| Compound | Symmetry | System | Theory | Result |
|---|---|---|---|---|
| Si: silicon with 2 O and 1 H added, in charge state −1, structure 3dafbf | - | - | DFT (r2SCAN) | energy from the start -0.41 eV |
| Li2CuSn | F-43m | (110) surface plane | DFT (r2SCAN) | work function 4.01 eV |
| InSe, doped with 10^17.5 cm⁻³ Cd, grown at 600 °C with anion share 0.6 | - | - | HSE06 defect energies | acceptor level 0.137 eV |
| CsMoO2F3 | Imma | - | DFT (r2SCAN) | energy of formation -2.71 eV per atom |
| Nowotny chimney-ladder Rh17Ge22 | - | H interstitial | DFT (r2SCAN) | binding energy of one added H atom -0.65 eV; volume that one added H atom takes up 2.2 Å³; change of the cell's net moment with one H atom added 0.00 μB |
| V2CS2 | P-3m1 | - | r²SCAN+rVV10 | net moment 0.00 μB per atom |
| CuI:Li (13% CuBr, [Li] = 10^15 cm⁻³, growth temperature 350 °C, anion share 0.72) | - | - | VASP (PBEsol with hybrid band edges) | log10 of the holes per cm³ 18.91; acceptor level 0.161 eV |
| copper (111) held at 400 °C under a pressure of 50 Pa | - | - | RPBE | lowest exchange energy with the second layer 0.00 eV; barrier of O + H 1.06 eV |
| Pd2CuAg5 | P4/mmm | - | DFT (r2SCAN) | bulk modulus 126 GPa |
| LiAuF6 | R-3 | - | r²SCAN+rVV10 | energy of formation -1.66 eV per atom |
| 1T-ZrTe2 | P-3m1 | - | r²SCAN+D4 | exfoliation energy 15.9 meV/Å² |
| Li2Al3TaO8 | R-3m | - | DFT (r2SCAN) | energy of formation -3.01 eV per atom |
| Th2UPt7 | I4/mmm | - | DFT (r2SCAN) | volume 19.8 Å³ per atom |
| Ba2NiP | Cmcm | - | DFT (r2SCAN) | volume 26.0 Å³ per atom |
| LaMgSnSb | P4/nmm | - | r²SCAN+rVV10 | density 6.04 g/cm³; energy above competing phases 61 meV/atom; cohesive energy 3.86 eV/atom; states at Fermi level 0.26 per eV per atom |
| La3ThN4 | R-3m | (01-15) surface plane | DFT-PBE | surface energy 0.91 J/m² |